compound  space group  theory  remark  formation energy [eV/atom]
TiW3CN3  P-6m2, #187  HSE06 hybrid DFT  doubtful: it includes the strain energy of another functional's geometry  -0.69
copper silicide (Cu7Si)  Fm-3m, #225  TM  -  -0.08
Si5C3  I-42m, #121  DFT (PBEsol)  -  0.07
TiV3O6  R3  SOGGA  doubtful  -2.49
titanium platinum germanide (TiPtGe)  P-6m2, #187  AM05  -  -0.82
barium calcium lead telluride (Ba2CaPbTe4)  P2/m, #10  r2SCAN+rVV10  -  -1.63
CdInSbTe  R3m, #160  r2SCAN meta-GGA  -  -0.39
ordered Hf0.75Zr0.25  Pm-3m, #221  rSCAN  doubtful: it includes the strain energy of another functional's geometry  0.08
CsIn4I5  I4/m  WC  doubtful: it includes the strain energy of another functional's geometry  -0.73
zirconium titanium hafnium oxide (ZrTiHf2O8)  C222, #21  r2SCAN+D3(BJ)-ATM  -  -3.64
intermetallic AgCuSn4  P4/mmm, #123  HSE06 hybrid DFT  -  0.09
Mg2Zn2CdS2Te3  Cm, #8  DFT-LDA  doubtful: it includes the strain energy of another functional's geometry  -0.70